Computed values

Formula & Space group & System & Functional & Remark & Result \\
\hline
hydroxylated MgO(111), with 13.1 bridging OH per nm² & - & band of the symmetric Si-C stretch of CH3 bonded to Si (one mode per cell) at the reacting site after the step O-H* + SiMe3(NMe2) → O-SiMe3* + HNMe2, cell area 0.9 nm² & DFT (PBEsol) & not checked against measurements; the product may have lower forms; rough, from few k-points & IR intensity per cell summed over both in-plane directions 0.0 km/mol \\
dissociative electron attachment to gas-phase GeH2(C2H4) producing GeH2⁻ and C2H4 & - & - & ωB97M-V//ωB97X-D3(BJ) & not checked against measurements & thermodynamic threshold (T = 0 K) -0.35 eV \\
gaseous Ru(PhEt)(chd) & - & name: (1,3-cyclohexadiene)(ethylbenzene)ruthenium & B2GP-PLYP-D3(BJ)//ωB97X-D3(BJ) & not checked against measurements; the ion is at best metastable & adiabatic electron affinity Eea -0.74 eV; negative-ion vertical detachment energy 0.09 eV \\
the reaction IrF2* + H* → IrF* + HF* on Al/Ir-terminated IrAl(110) & - & - & r2SCAN+rVV10//rev-vdW-DF2 & this method puts whole depositions too far uphill & reaction energy with each species adsorbed separately 0.64 eV \\
ZrSiO4 & I41/amd & Zr monovacancy, charge -3, spin 1/2, about Cs symmetry, nucleus: Zr with 8 O at 2.10 to 2.31 Å, 4.22 Å from the atom with the most spin & hybrid DFT (HSE06) & this charge is never the stable one; the state is in doubt & ⁹¹Zr quadrupole coupling constant CQ -27.0 MHz; quadrupolar asymmetry parameter ηQ 0.41; site spin magnetisation (Voronoi-cell integration) 0.000 electrons \\
hydrogenated amorphous silicon carbonitride (SiCN:H) with 39% H (modelled as Si36N22C28H54) & - & reaction Si-C + H2O → Si-OH + H-C of one molecule with one Si-C bond, at one 1.92 Å bond picked for a low transition state, with the attacked Si bonded to 2 N and 2 C, and the leaving C to 1 H and 3 Si at angles of 93°, 102° and 146° to the bond, at the transition state & r2SCAN+rVV10 & the glass is a bond-switching model & Bader charge on the attacked Si atom 2.90 e; Bader charge on the leaving C atom -2.02 e; Bader charge q of the O from the incoming molecule -1.35 e; atoms-in-molecules (AIM) net charge of the transferred hydrogen 0.56 e \\
rock salt GaN with Zn on 8.33% of the cation sites and Zr on 8.33% of the cation sites & - & stress-free, one quasi-random Ga40Zn4Zr4N48 cell & r2SCAN+rVV10 & - & average Bader charge per Ga atom 1.74 e; average Bader charge per Zr atom 2.40 e; average Bader charge per Zn atom 1.20 e; average Bader charge per N atom -1.75 e \\
acetylacetone (enol) adsorbed on Si(100)-(2×1), with one NH2 and one H on each dimer, and every NH2 on the same side of the row & - & coverage 0.85 per nm², intact & HSE06-D3//r2SCAN+rVV10 & not checked against measurements; at best metastable, as a reacted form is lower in r2SCAN+rVV10 & adsorption energy (negative if bound) -0.58 eV \\